First-principles data

iridium [No. 225], free-standing (110) nanofilm (thickness 0.68 nm), 5 atomic layers thick, top surface covered by an ordered oxygen overlayer at 9.5 atoms nm⁻², T = 300 K, current ∥ [1-10] by RPBE on rescaled r2SCAN geometries (remark: not checked against measurements; for the clean film: functionals differ widely on its moments) -> ballistic conductance normalised by that of the bare film for the same transport direction 0.711
gas-phase dissociation Hf(iPr)Cl3⁻ → Hf(iPr)Cl2⁻ + Cl by ωB97M-V//ωB97X-D3(BJ) (remark: not checked against measurements) -> energy of dissociation at 0 K 5.24 eV
IGZO [No. 10], aluminum-for-zinc substitution next to a vacant indium site, Ga and Zn ordered in rows, charge -1, spin 1/2, on the In site with 6 O at a mean 2.19 Å, about Cs symmetry, nucleus: Ga with 5 O at 1.85 to 2.16 Å, 4.63 Å from the atom with the most spin, mean of 2 alike by r2SCAN on HSE06 geometries -> e²qQ/h for ⁶⁹Ga -15.9 MHz, Voronoi atomic spin population ρ 0.000 electrons
α-gallium oxide, magnesium at an interstitial site by r2SCAN with HSE06 band edges + a hydrogenic model with r2SCAN's band mass (remark: a lower state may be missing; the host's gap may be too narrow) -> (2+/1+) level relative to the valence band maximum 4.57 eV, (2+/1+) level's depth below the conduction band minimum 0.07 eV, (1+/0) level relative to the valence band maximum 4.62 eV, donor ionization energy (1+/0) 0.02 eV
an isolated pair of neutral Ni and I atoms, lowest electronic state found, spin-unrestricted by scalar-relativistic PBE0 (remark: unlike r2SCAN's) -> excess of α over β electrons at an interatomic distance of 0.35 Å 3
magnesium aluminate spinel, molybdenum-for-magnesium substitution by HSE06 (remark: less sure for a partly filled d or f shell; a charge may not be stable; the host's gap may be too narrow) -> (1−/2−) level relative to the valence band maximum 7.00 eV, (1−/2−) level's depth below the conduction band minimum 0.18 eV
Ta(CH3)3Cl2* + Si* -> Ta(CH3)3Cl* + SiCl* step on the Si-terminated TaSi2(10-12) slab by rev-vdW-DF2 (remark: this method puts whole depositions too far uphill) -> ΔE of reaction with adsorbates at infinite separation -0.03 eV
CoSi2 [Fm-3m], (111) surface, outer planes as cut: Co/Si/Si/Co at depths of 0.0/0.8/2.3/3.1 Å by rev-vdW-DF2 (remark: not checked against measurements) -> electron work function 4.48 eV [experiment: CoSi2 (Fm-3m): work function 4.4 eV]
amorphous SiO2 bearing 4.1 fluorine atoms per square nanometer, tricarbonyl(trimethylenemethane)ruthenium adsorbed, at a gas pressure of 10 Pa, in a 1.45 nm² simulation cell by transition-state theory on HSE06-D3(BJ)//r2SCAN+rVV10 (remark: not checked against measurements; one patch of a glass that a learned potential made; the slab has a lower form) -> log10(equilibrium coverage) of the molecularly adsorbed species at 250 °C, as a fraction of sites and with reactions neglected -6.7
C [Fd-3m], coherent twin boundary on (111), with 2×10²⁰ free electrons per cm³ by LDA on r2SCAN geometries (remark: not checked against measurements) -> fault energy per unit area 114 mJ/m²
otherwise H-covered 3C-SiC(001)-2×1, band of the Si-C stretch of CH bonded to C and Si (mixed with the motion of the slab's own bonds; 2 modes per cell) at the reacting site after the step C2H2(g) → C2H2* (at the two atoms of one dimer (bare Si and bare Si)), 1.5 nm² cell by PBEsol (remark: not checked against measurements; the product may have lower forms; less sure, as it couples to atoms that were held) -> integrated IR absorption intensity per cell, polarised along the surface normal 8.2 km/mol
bare (010) surface of NiSi (space group Pnma, b < a and b < c), Cl atom (bonded to Al, and to Si of the surface) of intact adsorbed AlMe2Cl, adsorbed at a surface density of 0.89 × 10¹⁴ per cm² by PBEsol ΔSCF on r2SCAN+rVV10 geometries (remark: its lab check passed, but had no case like this; the thin slab distorts; the surface is metastable, as it has a lower form; at best metastable, as a reacted form is lower) -> Cl 2p3/2 binding energy (referenced to the Fermi level, calibrated to one measured line) 199.41 eV
Cl-terminated Si0.5Ge0.5(100)-(2×1) (one Cl per dimer atom), band of the Si-Cl stretch of Cl bonded to Si (mixed with the motion of the slab's own bonds; 4 modes per cell), 1.2 nm² supercell by PBEsol (remark: not checked against measurements; one random arrangement of the alloy) -> integrated IR absorption intensity per cell, polarised along the surface normal 53 km/mol
zinc-blende ZnSe [F-43m], Sb on Se's site by HSE06 (remark: not checked against measurements) -> ZPL (e⁻ capture at q = 0) 1.44 eV, reorganization energy for electron capture by the q = 0 defect 0.40 eV, mean energy of the phonons coupled to electron capture by a center of charge 0 24 meV, Huang–Rhys factor S (lower bound, electron capture, q = 0) 16.7, classical barrier height Eb for radiationless electron capture at defect charge 0 0.66 eV, peak photon energy emitted if electron capture by the 0 charge state is radiative 1.03 eV
substitutional Al on the Mo site at the (112)[1-10] symmetric tilt grain boundary of C11b MoSi2, areal solute density 1.22 atoms/nm² by PBEsol (remark: not checked against measurements) -> most-stable-site segregation energy, bulk MoSi2 same-site reference, negative when bound -1.45 eV
defect complex of an oxygen vacancy and an added fluorine atom near the a-HfO2/a-InGa3Zn2O8 heterointerface, 6.3 Å from interface 1 on the amorphous InGa3Zn2O8 side by HSE06 (remark: one site in one model; includes a wider rearrangement of the stack; not checked against measurements) -> E_bind of F (isolated-atom reference, positive = stable against loss of the atom), same charge +1 with and without the atom 6.48 eV, F binding energy with EF at the conduction band edge of a-InGa3Zn2O8 (free-atom reference, positive = bound) 4.96 eV
surface reaction Hacac(ads) → acac(ads) + H(ads) on Pt(111), Hacac: acetylacetone (enol), acac: acetylacetonate by rev-vdW-DF2 (remark: not checked against measurements) -> ΔE of reaction with adsorbates at infinite separation 0.29 eV
gaseous SiH2(C2H4)⁺, doublet, cation of: (ethylene)dihydridosilicon by ωB97X-D3(BJ) -> centre-to-ligand Si–H distance 1.464 angstrom, centre-to-ligand Si–C distance 1.991 angstrom, C2H4-Si-H angle 118 degrees, θ(H–Si–H) 123 degrees
H at the Σ5 CSL twist boundary on the (001) plane of fcc Rh, interstitial, 2.77 solute atoms/nm² by PBEsol + Landauer transport (remark: the same calculation in r2SCAN missed its lab check on pure metals' clean boundaries; may not be converged) -> impurity-induced excess boundary resistance (resistance × area) 0.019 fΩ m², ASR (area-specific resistance) 0.440 fΩ m², R̄ 51.0 %, Landauer conductance per unit area 1.158 ×10¹⁵ S/m²
thermal ALD of NiSi2 on Si-terminated NiSi2(111) from NiCp(NO), then SiH2Cl2, doses: 10 Pa for 2 s then 100 Pa for 10 s, with 5 s purges by a mean-field microkinetic model on r2SCAN+rVV10//rev-vdW-DF2 (worse than guessing on published processes) (remark: this model missed its lab check; growth from the precursor alone may be false; the model has no sink for the precursor's carbon, so any that stays limits growth; some by-products' volatility is assumed; saturation is unsure, as dense layers rebuild the surface; no growth of NiSi2, with solid Si3N4 favoured; that may be false, as this functional puts deposition too far uphill) -> net GPC (Ni, 100 °C) 0.00 atoms/nm², net GPC (Si, 100 °C) 0.00 atoms/nm², net GPC (Ni, 300 °C) 0.00 atoms/nm², net GPC (Si, 300 °C) 0.00 atoms/nm²
wurtzite-type GaN with lanthanum substituted on 16.7% of the cation sites, (0001) layer biaxially strained by +3%, one Ga40La8N48 quasirandom cell, no configurational averaging by r2SCAN+rVV10 -> average effective coordination number of Ga 3.9, average first-shell bond length of Ga 1.991 angstrom, average effective coordination number of La 4.2, average first-shell bond length of La 2.383 angstrom, average effective coordination number of N 3.5, average first-shell bond length of N 2.006 angstrom
freestanding ZrO2 membrane with (011) faces and 8 cation layers, derived from the polar oIII polymorph (Pca2_1), c is the polar axis, no adsorbates, in-plane lattice allowed to relax, areas and surface polarity labels refer to the as-cut slab by PBEsol on r2SCAN+rVV10 geometries (remark: not checked against measurements) -> energy of the uncleaved crystal above the bulk monoclinic phase (space group P21/c) 52.3 meV per cation
amorphous TiO2 surface bearing 4.1 OH groups per nm², inhibitor layer of 3-hexyne (bound by hexyne + H* → C6H11*), 1.46 nm² surface unit cell by HSE06-D3(BJ)//r2SCAN+rVV10 (remark: r2SCAN+rVV10 missed its lab check on layers' densities and losses; one patch of a glass that a learned potential made; sensitive to the site) -> reaction energy per molecule for raising the grafting density from 0 to 0.7 nm⁻² -2.12 eV, reaction energy per molecule for raising the grafting density from 0.7 to 1.4 nm⁻² -1.81 eV, reaction energy per molecule for raising the grafting density from 1.4 to 2 nm⁻² -1.88 eV, reaction energy per molecule for raising the grafting density from 2 to 2.7 nm⁻² -1.55 eV, reaction energy per molecule for raising the grafting density from 2.7 to 3.4 nm⁻² -1.28 eV
gaseous SiCl2(O2CH), name: dichloro(formato)silicon by ωB97M-V//ωB97X-D3(BJ) (remark: not checked against measurements) -> AIE 6.56 eV
single Mo atom adsorbed on the Ru(0001) surface at a biaxial tensile strain of 1.5% by transition-state theory on r2SCAN+rVV10 (remark: not checked against measurements) -> surface-diffusion hop rate per path, lowest-barrier direction, 25 °C 370 s⁻¹, surface-diffusion hop rate per path, lowest-barrier direction, 100 °C 36000 s⁻¹, surface-diffusion hop rate per path, lowest-barrier direction, 250 °C 6.7e+06 s⁻¹, surface-diffusion hop rate per path, lowest-barrier direction, 400 °C 1.2e+08 s⁻¹
amorphous Si3N4 surface with 4.3 NH2 nm⁻² and 4.3 NH nm⁻², reaction [CH3O3S]* + Hf(NMe2)4 → NMe2* + [CH3O3S]Hf(NMe2)3 (Hf(NMe2)4 = tetrakis(dimethylamido)hafnium) at a full inhibitor layer of methanesulfonic acid (bound by MeSO3H + NH2* → CH3SO3* + NH3; 3.4 per nm²), 1.16 nm² surface unit cell by r2SCAN+rVV10 (remark: an unconfirmed saddle; one patch of a glass that a learned potential made; the slab has a lower form) -> r‡(Hf–O) for the reacting atoms 4.00 angstrom, r‡(N–Si) for the reacting atoms 2.75 angstrom, r‡(Hf–N) for the reacting atoms 2.22 angstrom, r‡(O–Si) for the reacting atoms 1.79 angstrom
a-InGaZnO (In:Ga:Zn = 2:2:1), O atom (bonded to 2 In and 1 Zn; 2.53 Å from the defect) at interstitial H (charge -1; as H on metal; nearest metals In at 1.9 Å, In at 2.0 Å, In at 2.2 Å, Zn at 2.9 Å and Ga at 3.2 Å) by LAK on r2SCAN geometries (remark: such values missed their lab check; a learned potential made the glass; usually not the lowest form at this charge) -> electric quadrupole coupling constant C_Q of the O-17 nucleus 4.77 MHz
interstitial Ir in amorphous Hf41Si11N48, relaxation started from the biggest holes in the network, averaged over sites by PBEsol on r2SCAN geometries (remark: not checked against measurements; a learned potential made the glass) -> insertion energy relative to bulk Ir -0.65 eV
the gas-phase reaction BMe(NMe2)2 → BMe(NMe2) + NMe2 by a collision-limit estimate on r2SCAN-D4//PBE0-D3(BJ) (remark: not checked against measurements) -> maximum possible log10 k∞ at 200 °C, k∞ in s⁻¹ -25.5, maximum possible log10 k∞ at 300 °C, k∞ in s⁻¹ -17.6, maximum possible log10 k∞ at 400 °C, k∞ in s⁻¹ -12.0
gaseous ReBr3, name: rhenium tribromide by r2SCAN-D4//ωB97X-D3(BJ) -> spin-state splitting E_triplet − E_quintet (no ZPE) 0.35 eV
a-InGaZnO (In:Ga:Zn = 1:3:6), Zn atom (bonded to 4 O at 1.89 to 1.97 Å), quenched, defect-free, sample ID 2 by r2SCAN with semicore states (remark: such values missed their lab check; a learned potential made the glass) -> ⁶⁷Zn quadrupolar coupling constant C_Q 7.7 MHz
slab model of the monoclinic HfO2 (-101) surface (P21/c, free-standing, 8 cation layers), -3% equibiaxial strain, adsorbate-free by HSE06 on r2SCAN+rVV10 geometries (remark: not checked against measurements; the k-mesh can miss a band edge) -> energy from the valence band maximum to the vacuum level (average of both surfaces) 7.36 eV, electron affinity averaged over both surfaces 1.89 eV, calculated E_gap (counting any surface states) 5.47 eV